[DFT-r2SCAN] monoclinic AgSbSe2F6 (space group No. 15): electrons per atom (filled shells, Ag 4d) = 9.9, band centre from the valence band top (filled shells, Ag 4d) = -1.75 eV, electrons per atom (filled shells, Sb 5s) = 0.6, band centre from the valence band top (filled shells, Sb 5s) = -10.28 eV, electrons per atom (filled shells, Sb 5p) = 0.8, band centre from the valence band top (filled shells, Sb 5p) = -7.12 eV
[r2SCAN+U] monoclinic Ba2CuMgFe2F14 (space group No. 15): electrons per atom (filled shells, Ba 5p) = 6.0, band centre from the valence band top (filled shells, Ba 5p) = -9.41 eV, electrons per atom (filled shells, Cu 3d) = 9.1, band centre from the valence band top (filled shells, Cu 3d) = -2.54 eV, electrons per atom (filled shells, Fe 3d) = 5.5, band centre from the valence band top (filled shells, Fe 3d) = -5.53 eV
[r2SCAN+rVV10] monoclinic Cs3CeY2Te6 (space group No. 12): electrons per atom (filled shells, Te 5s) = 1.7, band centre from the valence band top (filled shells, Te 5s) = -10.70 eV, electrons per atom (filled shells, Te 5p) = 4.8, band centre from the valence band top (filled shells, Te 5p) = -2.15 eV
[r2SCAN+rVV10] orthorhombic AgGe2TeSe2 (space group No. 36): electrons per atom (filled shells, Ag 4d) = 9.9, band centre from the Fermi level (filled shells, Ag 4d) = -3.73 eV, electrons per atom (filled shells, Ge 4s) = 1.7, band centre from the Fermi level (filled shells, Ge 4s) = -7.29 eV, electrons per atom (filled shells, Ge 4p) = 2.2, electrons per atom (filled shells, Te 5s) = 1.8
[DFT-r2SCAN] tetragonal LaNi4Ge2 (space group No. 140): electrons per atom (filled shells, Ge 4s) = 1.4, band centre from the Fermi level (filled shells, Ge 4s) = -9.44 eV, electrons per atom (filled shells, Ge 4p) = 3.1, band centre from the Fermi level (filled shells, Ge 4p) = -3.83 eV
[DFT-r2SCAN] tetragonal SrMg9Ir2 (space group No. 141): electrons per atom (filled shells, Ir 5d) = 8.8, band centre from the Fermi level (filled shells, Ir 5d) = -2.23 eV
[DFT-r2SCAN] tetragonal Mg4AgIn5 (space group No. 123): electrons per atom (filled shells, Ag 4d) = 9.8, band centre from the Fermi level (filled shells, Ag 4d) = -5.24 eV, electrons per atom (filled shells, In 5s) = 1.4, band centre from the Fermi level (filled shells, In 5s) = -5.46 eV, electrons per atom (filled shells, In 5p) = 2.7, band centre from the Fermi level (filled shells, In 5p) = -3.12 eV
[r2SCAN+rVV10] 2H-MoSeS (space group P63mc): electrons per atom (filled shells, Mo 4d) = 5.2, band centre from the valence band top (filled shells, Mo 4d) = -3.37 eV, electrons per atom (filled shells, Se 4p) = 4.2, band centre from the valence band top (filled shells, Se 4p) = -3.70 eV, electrons per atom (filled shells, S 3p) = 4.3, band centre from the valence band top (filled shells, S 3p) = -3.86 eV